With DFT-HSE06, we obtain for the (100) surface plane of GeMgV (P4/nmm) (thickness t = 7.6 Å) (remark: doubtful: it includes the strain energy of another functional's geometry) a surface energy γ of 1.59 J/m2.